DFT-PBEsol gives ScOsGe [P-62m] (r2SCAN-optimized geometry) a resistivity–mean free path product for transport along a, constant-λ approximation of 258 ×10⁻¹⁶ Ω m², a resistivity–mean free path product for transport along c, constant-λ approximation of 9.95 ×10⁻¹⁶ Ω m² and a ρλ product (constant mean free path, from the direction-averaged conductivity) of 27.7 ×10⁻¹⁶ Ω m².